According to DFT-r2SCAN, a free-standing 0.82 nm diameter [110] nanowire of MoSi2 [I4/mmm] (18 atoms per repeat, as Mo6Si12) (remark: magnetic here, unlike the bulk, perhaps spuriously; functionals differ widely on its moments; its moments gain little, and may vanish with more k-points) has a largest atomic magnetic moment of 0.30 μB, a lowest atomic magnetic moment (negative if opposed to the largest) of 0.00 μB and a net sum of the atomic magnetic moments (per 18-atom cell) of 1.04 μB.
According to optB88-vdW//rev-vdW-DF2, NH2 on F-precovered Mo(110) (10.7 F/nm²) (cell cross-section 1.12 nm^2) (remark: the same calculation in rev-vdW-DF2 missed its lab check on clean surfaces; the layer has a lower arrangement that the search missed) has a formation energy (against NH3(g) and H2(g)) of -1.19 eV and a change in adsorption energy from the clean surface (positive if weaker) of 0.07 eV.
At the RPBE on rescaled r2SCAN geometries level, the substitutional Cl-S pair (both on Cu sites) in Cu [Fm-3m, #225] (cell with 108 lattice sites, actual separation 3.39 Å, nominal site separation 3.57 Å, 4 mutual host neighbours) (remark: the same calculation in r2SCAN missed its lab check on indium's pairs in Cu and Ag; the interaction reaches far, so further shells and periodic images may matter) shows a binding energy (positive if they attract) of 0.195 eV.
According to DFT-PBEsol, the Σ9 (771)/(-5-57)[1-10] asymmetric tilt grain boundary in diamond-cubic C (remark: from thin grains and few k-points, so it can be tenths of an eV off; the two grains' band edges are offset, which narrows the gap; a lower structure may exist) has a highest occupied level relative to the bulk valence band maximum of -0.31 eV and a lowest empty level relative to the bulk conduction band minimum of -1.98 eV.
According to DFT-r2SCAN, C on Si's site next to a vacancy of N in β-Si3N4 [P63/m] (charge -1, on the N site with 3 Si at 1.73 to 1.74 Å) (remark: the vacancy's electrons may be shared out unevenly) has a Bader charge of N (one atom 3.8 Å from the defect's centre) of -2.31 e, a Bader charge of N (one atom 4.2 Å from the defect's centre) of -2.32 e, a Bader charge of Si (one atom 4.4 Å from the defect's centre) of 3.08 e and a Bader charge of Si (one atom 5.1 Å from the defect's centre) of 3.08 e.
At the DFT-HSE06 level, the complex formed by substitutional Sn on the Zn site and a Zn-site vacancy in wurtzite ZnO [P6_3mc, #186] (charge +1, spin 1/2, about C1 symmetry, nucleus: Zn with 4 O at 1.93 to 2.00 Å, 2.0 Å from the atom with the most spin) (remark: the isotropic part lacks core polarization) shows a principal ⁶⁷Zn hyperfine value (smallest in size) of -16.7 MHz, a principal ⁶⁷Zn hyperfine value (middle in size) of -17.7 MHz and a principal ⁶⁷Zn hyperfine value (largest in size) of -22.5 MHz.
At the r2SCAN+rVV10 level, the restructured bare (010) surface of β-Ga2O3 following adsorption of 20.4 hydrogen atoms per square nanometer (1.37 nm^2 surface supercell) (remark: a rebuilt layer, which a real surface needn't reach; from a provisional projection) shows a mean ICOHP of the intact back bonds to Ga before the modification (surface O bonded to 1 H of the added atoms) of -4.95 eV and a mean ICOHP of the intact back bonds to Ga after the modification (surface O bonded to 1 H of the added atoms) of -4.75 eV.
According to r2SCAN molecular dynamics, one impact of a neutral 50 eV Ar atom on clean Si(100) surface with the p(2×2) buckled-dimer reconstruction (incident at 30° from the normal, on a line that passes 0.40 Å from Si 0.7 Å below the top and 1.33 Å from Si 1.4 Å below the top, slab at 0 K, depths below the host's highest atom, negative above it) (remark: one trajectory, not a mean) has a distance from the projectile to its nearest atom (at 0.8 fs) of 3.81 Å, a distance from the projectile to its nearest atom (at 5 fs) of 3.52 Å, a distance from the projectile to its nearest atom (at 9.2 fs) of 3.20 Å, a distance from the projectile to its nearest atom (at 13.4 fs) of 2.56 Å, a distance from the projectile to its nearest atom (at 17.6 fs) of 1.93 Å and a distance from the projectile to its nearest atom (at 22.2 fs) of 1.40 Å.
At the HSE06-D3(BJ)//r2SCAN+rVV10 level, the reaction [C5H7O2]* + HfCp2Me2 → Me* + [C5H7O2]Hf(C5H5)2Me* (HfCp2Me2 = bis(cyclopentadienyl)dimethylhafnium) at a full inhibitor layer of acetylacetone (enol) (bound by Hacac + OH* → C5H7O2* + H2O; 3.3 per nm²), less one molecule per cell, on amorphous HfO2 with 6.7 OH per nm² (1.19 nm² cell) (remark: not checked against measurements; a product has no bond to the surface, and might desorb; one patch of a glass that a learned potential made) shows a reaction energy (from the separated reactants to the adsorbed products) of -0.13 eV.
According to DFT-PBEsol, scandium-doped ZrO2, monoclinic P21/c polymorph, 6.25% cation-site substitution, 1.56% of O sites vacant as compensation (epitaxially strained to the (111) plane of the polar phase at +3% biaxial strain, in its own lowest-energy orientation, single Zr30Sc2O63 SQS) (remark: not checked against measurements) has a shortest edge of the pseudocubic cell of 4.989 Å, a middle edge of the pseudocubic cell of 5.148 Å and a longest edge of the pseudocubic cell of 5.350 Å.
According to RPBE ΔSCF on r2SCAN+rVV10 geometries, a Sn atom (bonded to 2 O and 2 N) of gaseous bis(1-dimethylamino-2-methyl-2-propoxo)tin (Sn(dmamp)2) (gas phase, single molecule) (remark: its calibration, in a metal, may not carry over) has a core-level Sn 3d5/2 binding energy (from the vacuum level, calibrated to one measured line) of 490.51 eV.
According to HSE06 on r2SCAN+rVV10 geometries, an unsupported 5-cation-layer Hf0.5Zr0.5O2 (001) slab cleaved from the tetragonal P42/nmc phase (orientation given in the axes of a 3.6 × 3.6 × 5.2 Å cell, Hf planes alternating with Zr planes, both faces clean) (remark: not checked against measurements; the k-mesh can miss a band edge) has an electron affinity (from the bulk band edge, mean of both faces) of 2.98 eV.
According to DFT-r2SCAN, a vacancy of C next to interstitial H in 4H-SiC [P63mc] (4H polytype, charge -1, C1 symmetry, atom: the defect's H, with 2 Si as neighbours) has a bond angle Si-H-Si of 167 degrees.
According to rev-vdW-DF2, the Langmuir–Hinshelwood step IrH* + H* → Ir* + H2* on the Al/Ir-terminated (110) face of IrAl (remark: this method missed its lab check; no saddle was found on the path) has an energy of the proposed path's top above the separately adsorbed reactants of 1.13 eV.
At the LAK ΔSCF on r2SCAN geometries level, an O atom (of a hydroxyl; neighbours Zn at 1.93 Å (which has 4 O), Ga at 1.96 Å (6 O); H at 0.992 Å; 0.99 Å from the defect) at interstitial H (charge -1; as a hydroxyl; nearest metals Zn at 2.2 Å, Ga at 2.2 Å, Ga at 2.6 Å, Zn at 2.8 Å and In at 3.1 Å) in amorphous InGaZnO4 (remark: a learned potential made the glass; metals trap two of the electrons, and in HSE06 such forms are almost never as stable as charge +1; includes a lasting rearrangement of the glass; without the cell's charged background, about 0.2 eV higher per unit of positive charge) shows a core-level O 1s binding-energy shift (relative to its element's mean in the defect-free film) of 0.70 eV.
According to rev-vdW-DF2//r2SCAN+rVV10, the reaction AlMe3 → AlMe2* + Me* (AlMe3 = trimethylaluminium) on clean TiN(100) (simulation cell cross-section 1.16 nm²) (remark: r2SCAN+rVV10 missed its lab check on barriers) has an activation barrier (from the adsorbed state) of 1.51 eV and a transition-state energy (relative to the separated reactants) of -0.28 eV.
At the transition-state theory on r2SCAN+rVV10 level, the reaction O-H* + Ru(tmm)(CO)3 → O-Ru(CO)3(tmm·H)* (Ru(tmm)(CO)3 = tricarbonyl(trimethylenemethane)ruthenium) on amorphous Al2O3 with 7.2 OH per nm² (1.11 nm² cell, gas at 10 Pa) (remark: this method missed its lab check on sticking probabilities; a lower path may exist; one patch of a glass that a learned potential made; the slab has a lower form; with estimated vibrations) shows a log10 of the prefactor of the reaction from the adsorbed state in s⁻¹ (250 °C) of 11.8 and a log10 of the rate constant of the reaction from the adsorbed state in s⁻¹ (250 °C) of 2.9.
According to optB88-vdW//r2SCAN+rVV10, the reaction O-H* + Ru(EtCp)(NC4H4) → O-Ru(NC4H4)* + EtCpH (Ru(EtCp)(NC4H4) = (ethylcyclopentadienyl)(pyrrolyl)ruthenium) on model native oxide of Mo: a-MoO3, 4.1 OH nm⁻² (simulation cell cross-section 1.46 nm²) (remark: not checked against measurements; one patch of a glass that a learned potential made) has a reaction energy (from the separated reactants to the adsorbed products) of -0.48 eV, a reaction energy (from the separated reactants to the separated products) of 0.58 eV and a desorption energy of the gaseous product of 1.06 eV.
At the PBE0-D3(BJ)//ωB97X-D3(BJ) level, dissociative electron capture by gaseous Al(CF3)3 to form the Al(CF3)2⁻ anion and neutral CF3 (remark: not checked against measurements) shows a thermochemical threshold energy at 0 K of 0.53 eV.
At the HSE06 on r2SCAN+rVV10 geometries level, wurtzite GaN doped with 16.7% B on the cation sites (film orientation (0001), +3% biaxial strain, single quasi-random Ga40B8N48 supercell, lowest unconstrained path located for switching 48 formula units) (remark: not checked against measurements) shows a switching barrier of 90.5 meV per formula unit.
According to r2SCAN + spin-orbit coupling + Boltzmann transport with a constant mean free path, LiGe [I4_1/a, #88] (r2SCAN lattice parameters and atomic positions) (remark: the same calculation in r2SCAN missed its lab check; its Fermi surface is small, so slight doping could change this greatly; a component's sign depends on the scattering that is assumed) has an ordinary weak-field Hall coefficient at 295 K (negative if electron-like) (field along a) of -47.4 ×10⁻¹⁰ m³/C, an ordinary weak-field Hall coefficient at 295 K (negative if electron-like) (field along c) of -50.0 ×10⁻¹⁰ m³/C and an ordinary weak-field Hall coefficient at 295 K (negative if electron-like) (averaged over directions) of -48.3 ×10⁻¹⁰ m³/C.
At the a mean-field microkinetic model on r2SCAN+rVV10//rev-vdW-DF2 (worse than guessing on published processes) level, thermal ALD of NbSi2 on Si-terminated NbSi2(10-12) from NbCp(CO)4, then SiHCl3, then H2 (doses: 10 Pa for 2 s then 100 Pa for 10 s then 100 Pa for 10 s, with 5 s purges) (remark: this model missed its lab check; the model has no sink for the precursor's carbon, so any that stays limits growth; saturation is unsure, as dense layers rebuild the surface; no growth of NbSi2, with solid SiC favoured; that may be false, as this functional puts deposition too far uphill) shows a net Nb growth per cycle (100 °C) of 0.00 atoms/nm², a net Si growth per cycle (100 °C) of 0.00 atoms/nm², a net Nb growth per cycle (300 °C) of -0.020 atoms/nm² and a net Si growth per cycle (300 °C) of -0.041 atoms/nm².
According to DFT-r2SCAN, fcc Al(111) roughened by a half-monolayer strip of its own atoms between two straight steps (step-step distance approx. 14.7 Å, in-plane cell area 83 Å²) (remark: not checked against measurements) has a fraction of reflected electrons that keep their in-plane wavevector of 0.45 and a fraction of electrons reflected into another band of 0.07.
According to transition-state theory on PBE0-D3(BJ), the gas-phase reaction Al(OiPr)3 → Al(OH)(OiPr)2 + propene (remark: not checked against measurements) has a log10 of the high-pressure rate constant in s⁻¹ (200 °C) of -13.9, a log10 of the high-pressure rate constant in s⁻¹ (300 °C) of -9.0 and a log10 of the high-pressure rate constant in s⁻¹ (400 °C) of -5.4.